First-principles data

Within GGA-PBEsol, MnCrC2 (Amm2) is found to have a computed bandgap of 0.0 eV.

Within HSE06@PBE, Y2GeSiO7 (Cm, no. 8) is found to have a computed bandgap of 6.3 eV.

Within RPBE, Ag2Au2NaP4 (P-3m1, no. 164) is found to have a computed bandgap of 0.0 eV.

ordered Sn0.5Si0.25Ge0.25O2 (Immm, no. 71) (under biaxial strain of -2.25% in the (001) plane, other dimensions fixed) was studied in HSE06@PBE, where its computed bandgap equals 4.0 eV.